DFT results

ZnPt<sub>3</sub>O<sub>7</sub> in R-3, temperature: 300, mass of: Pt, mass: 58.7 / Boltzmann equation in r²SCAN, with Pt's mass set to 58.7 / directionally averaged κ<sub>L</sub> at 300 K from the r2SCAN phonon BTE with one element's mass altered: 35.63 W/(m K) / maximum directional κ<sub>L</sub> at 300 K from the r2SCAN phonon Boltzmann transport equation with one element's mass modified: 49.13 W/(m K) / lattice thermal conductivity along the least conductive direction at 300 K (BTE, r2SCAN, one element's atomic mass modified): 8.64 W/(m K) / κ<sub>L</sub>,max/κ<sub>L</sub>,min at 300 K (r²SCAN, BTE, mass of one element modified): 5.69 / orientationally averaged lattice thermal conductivity κ<sub>l</sub> at 300 K with monoisotopic elements and mass substitution on one species (Peierls–Boltzmann equation, r2SCAN): 36.40 W/(m K) / average frequency-normalised phonon broadening at 300 K from Boltzmann transport in r2SCAN with a modified mass for one element: 0.60 %
Hg2CdZnS4 in I-42m, temperature: 300, mass of: S, mass: 79.0 / Boltzmann equation in r²SCAN+rVV10, with S's mass set to 79 / directionally averaged κ<sub>L</sub> at 300 K from the r2SCAN phonon BTE with one element's mass altered: 0.93 W/(m K) / maximum directional κ<sub>L</sub> at 300 K from the r2SCAN phonon Boltzmann transport equation with one element's mass modified: 1.08 W/(m K) / lattice thermal conductivity along the least conductive direction at 300 K (BTE, r2SCAN, one element's atomic mass modified): 0.64 W/(m K) / κ<sub>L</sub>,max/κ<sub>L</sub>,min at 300 K (r²SCAN, BTE, mass of one element modified): 1.67 / orientationally averaged lattice thermal conductivity κ<sub>l</sub> at 300 K with monoisotopic elements and mass substitution on one species (Peierls–Boltzmann equation, r2SCAN): 0.94 W/(m K) / average frequency-normalised phonon broadening at 300 K from Boltzmann transport in r2SCAN with a modified mass for one element: 5.32 %
Cs<sub>2</sub>ZnSnTe<sub>4</sub> in I-42m, temperature: 300, mass of: Cs, mass: 204.4 / Boltzmann equation in r²SCAN+rVV10, with Cs's mass set to 204.4 / directionally averaged κ<sub>L</sub> at 300 K from the r2SCAN phonon BTE with one element's mass altered: 1.07 W/(m K) / maximum directional κ<sub>L</sub> at 300 K from the r2SCAN phonon Boltzmann transport equation with one element's mass modified: 1.84 W/(m K) / lattice thermal conductivity along the least conductive direction at 300 K (BTE, r2SCAN, one element's atomic mass modified): 0.69 W/(m K) / κ<sub>L</sub>,max/κ<sub>L</sub>,min at 300 K (r²SCAN, BTE, mass of one element modified): 2.68 / orientationally averaged lattice thermal conductivity κ<sub>l</sub> at 300 K with monoisotopic elements and mass substitution on one species (Peierls–Boltzmann equation, r2SCAN): 1.09 W/(m K) / average frequency-normalised phonon broadening at 300 K from Boltzmann transport in r2SCAN with a modified mass for one element: 2.59 %
chalcopyrite beryllium silicon nitride in I-42d, temperature: 300, mass of: Be, mass: 28.1 / Boltzmann equation in r²SCAN, with Be's mass set to 28.1 / directionally averaged κ<sub>L</sub> at 300 K from the r2SCAN phonon BTE with one element's mass altered: 99.81 W/(m K) / maximum directional κ<sub>L</sub> at 300 K from the r2SCAN phonon Boltzmann transport equation with one element's mass modified: 111.63 W/(m K) / lattice thermal conductivity along the least conductive direction at 300 K (BTE, r2SCAN, one element's atomic mass modified): 93.89 W/(m K) / κ<sub>L</sub>,max/κ<sub>L</sub>,min at 300 K (r²SCAN, BTE, mass of one element modified): 1.19 / orientationally averaged lattice thermal conductivity κ<sub>l</sub> at 300 K with monoisotopic elements and mass substitution on one species (Peierls–Boltzmann equation, r2SCAN): 100.64 W/(m K) / average frequency-normalised phonon broadening at 300 K from Boltzmann transport in r2SCAN with a modified mass for one element: 0.38 %